DFT results

## InGaZnO₄ (amorphous), In atom (bonded to 5 O; 3.55 Å from the defect) at interstitial H (charge -1; as H on metal; nearest metals Zn at 1.7 Å, In at 1.9 Å, Zn at 2.6 Å, Zn at 3.4 Å and Ga at 3.4 Å)
HSE06 on r2SCAN geometries results
remark: such values missed their lab check, which had only other elements; a learned potential made the glass; usually not the lowest form at this charge
nuclear quadrupole interaction constant C_Q(¹¹⁵In): 129 MHz